First-principles data

| Crystal | System | Method | Remark | O 1s core-level shift (CLS) from the mean O binding energy in the pristine film [eV] |
|---|---|---|---|---|
| InGaZnO4 (amorphous, low density, 5.53 g/cm³) | O atom (of a hydroxyl; neighbours Zn at 1.98 Å (which has 4 O), In at 2.15 Å (5 O), In at 2.49 Å (6 O); H at 1.020 Å; 1.02 Å from the defect) at interstitial H (charge +1; as a hydroxyl; nearest metals Zn at 2.3 Å, Ga at 2.5 Å, In at 2.6 Å, Zn at 2.8 Å and In at 2.9 Å) | r²SCAN ΔSCF | a learned potential made the glass; without the cell's charged background, about 0.2 eV higher per unit of positive charge | 1.27 |